Calculated properties

formula, space group, case, functional, remark, result
TaW₂S₆, Cm, "2D sheet, 2 layers", HSE06+D3(BJ), -, electronic DOS in a window of about ±0.2 eV centered on the Fermi energy 0.223 states/eV per atom
Y₃NiZn₂Al₃(101̄0) surface, P6̄2m, 18.0 Å film, HISS, -, electronic DOS in a window of about ±0.2 eV centered on the Fermi energy 0.461 states/eV per atom
Pd8Si2P, C2/m, "(110) surface, 11.6 Å film", hybrid DFT (HSE06), -, electronic DOS in a window of about ±0.2 eV centered on the Fermi energy 0.284 states/eV per atom
Ag4Zn5, I4/mmm, "(100) surface, 12.4 Å film", OFR2, -, electronic DOS in a window of about ±0.2 eV centered on the Fermi energy 0.288 states/eV per atom
La5Se4S, I4/mmm, "(100) surface, 8.5 Å film", DFT (r2SCAN), doubtful, electronic DOS in a window of about ±0.2 eV centered on the Fermi energy 0.689 states/eV per atom
ScMoO₂(112̄0) surface, R3̄m, 9.1 Å film, r2SCAN+rVV10, "doubtful: a missing or small moment may come from starting with too little spin, or none", electronic DOS in a window of about ±0.2 eV centered on the Fermi energy 0.453 states/eV per atom
NbMn₂S₆, C2/m, "2D sheet, 2 layers", rVV10, "doubtful: the cells may differ in a second way, such as a distortion that only some of them made, so their differences needn't come from the stated change", electronic DOS in a window of about ±0.2 eV centered on the Fermi energy 0.413 states/eV per atom; degree of spin polarisation around E_F -73.73 %; maximum atom-resolved spin moment 2.670 μB
CoCr₂Te₄, -, "(001) thin film, about 12 Å thick (on the ordered crystal's own axes)", hybrid DFT (HSE06), -, electronic DOS in a window of about ±0.2 eV centered on the Fermi energy 0.304 states/eV per atom; degree of spin polarisation around E_F 58.97 %; maximum atom-resolved spin moment 3.600 μB
TiMnRuSn, F-43m, -, DFT (PBEsol), -, electronic DOS in a window of about ±0.2 eV centered on the Fermi energy 0.738 states/eV per atom; mean magnitude of the group velocity on the Fermi surface 1.926 10⁵ m/s; degree of spin polarisation around E_F -86.83 %; G_VRH 96.19 GPa; E_VRH 249.6 GPa; second-order elastic constant C11 306.2 GPa
Ni₃Al₂(100) surface, Fdd2, 8.4 Å film, hybrid DFT (HSE06), -, electronic DOS in a window of about ±0.2 eV centered on the Fermi energy 0.397 states/eV per atom
La₅SnTe₄(110) surface, I4/m, 14.4 Å film, hybrid DFT (HSE06), -, electronic DOS in a window of about ±0.2 eV centered on the Fermi energy 0.462 states/eV per atom
La₃RuIn(101̄0) surface, P6₃/mmc, 13.0 Å film, HSEsol, -, electronic DOS in a window of about ±0.2 eV centered on the Fermi energy 0.539 states/eV per atom
GdRhSi(110) surface, Pnma, 7.3 Å film, HISS, -, electronic DOS in a window of about ±0.2 eV centered on the Fermi energy 0.372 states/eV per atom; degree of spin polarisation around E_F 11.69 %; maximum atom-resolved spin moment 7.291 μB
HfAs(010) surface, Cmcm, 9.7 Å film, HSE12s, -, electronic DOS in a window of about ±0.2 eV centered on the Fermi energy 0.492 states/eV per atom
Zr₂PdGa(110) surface, P4/mmm, 6.4 Å film, DFT (r2SCAN), -, electronic DOS in a window of about ±0.2 eV centered on the Fermi energy 0.821 states/eV per atom
TiIr₈(110) surface, I4/mmm, 11.5 Å film, DFT (r2SCAN), -, electronic DOS in a window of about ±0.2 eV centered on the Fermi energy 1.187 states/eV per atom
In6GaSn2, C2/m, "(100) surface, 18.6 Å film", DFT (LDA), doubtful, electronic DOS in a window of about ±0.2 eV centered on the Fermi energy 0.470 states/eV per atom
Ti4InGa, C2/m, -, r2SCAN+SOC, -, electronic DOS in a window of about ±0.2 eV centered on the Fermi energy 0.736 states/eV per atom
Y₂Cu₂Ga(100) surface, C2/c, 9.1 Å film, optPBE-vdW, -, electronic DOS in a window of about ±0.2 eV centered on the Fermi energy 0.921 states/eV per atom
Ti3Rh2Pt2, C2/m, "(001) surface, 12.6 Å film", BLYP, -, electronic DOS in a window of about ±0.2 eV centered on the Fermi energy 0.883 states/eV per atom
BaPt₂Ga₂(100) surface, P4/nmm, 6.7 Å film, hybrid DFT (HSE06), doubtful, electronic DOS in a window of about ±0.2 eV centered on the Fermi energy 0.332 states/eV per atom
Y3FeAl3Sn2, P-62m, "(10-10) surface, 12.4 Å film", HSEsol, -, electronic DOS in a window of about ±0.2 eV centered on the Fermi energy 0.258 states/eV per atom
PdNi₅, P6̄2m, -, PBEsol+SOC, -, electronic DOS in a window of about ±0.2 eV centered on the Fermi energy 1.968 states/eV per atom; maximum atom-resolved spin moment 0.675 μB; maximum absolute site-resolved orbital moment m_orb 0.057 μB
Ce₂Pd₂Pb(100) surface, P4/mbm, 7.8 Å film, hybrid DFT (HSE06), -, electronic DOS in a window of about ±0.2 eV centered on the Fermi energy 1.010 states/eV per atom
Ir3Ni, Pmmm, "(110) surface, 6.5 Å film", DFT (LDA), -, electronic DOS in a window of about ±0.2 eV centered on the Fermi energy 1.530 states/eV per atom
C54 TiSi2, Fddd, -, OFR2, -, electronic DOS in a window of about ±0.2 eV centered on the Fermi energy 0.363 states/eV per atom
FeRh₅Ga₄(110) surface, P4/mmm, 8.4 Å film, DFT (r2SCAN), -, electronic DOS in a window of about ±0.2 eV centered on the Fermi energy 0.442 states/eV per atom; degree of spin polarisation around E_F -6.02 %; maximum atom-resolved spin moment 3.504 μB
BaYb₂NiO₅(100) surface, Immm, 3.7 Å film, DFT (r2SCAN), doubtful: the cell isn't fully relaxed, electronic DOS in a window of about ±0.2 eV centered on the Fermi energy 1.035 states/eV per atom; degree of spin polarisation around E_F -91.87 %; maximum atom-resolved spin moment 1.598 μB
TiAl₂(001) surface, I4₁/amd, 6.0 Å film, DFT (LDA), -, electronic DOS in a window of about ±0.2 eV centered on the Fermi energy 0.435 states/eV per atom
FeIr2Pd, R-3m, "(11-20) surface, 5.4 Å film", DFT (r2SCAN), -, electronic DOS in a window of about ±0.2 eV centered on the Fermi energy 1.151 states/eV per atom; degree of spin polarisation around E_F 0.39 %; maximum atom-resolved spin moment 3.125 μB
MgAg₃, -, "(0001) thin film, about 7 Å thick", hybrid DFT (HSE06), -, electronic DOS in a window of about ±0.2 eV centered on the Fermi energy 0.346 states/eV per atom
Cu₃Al₄, R3̄m, -, DFT (PBEsol), -, electronic DOS in a window of about ±0.2 eV centered on the Fermi energy 0.328 states/eV per atom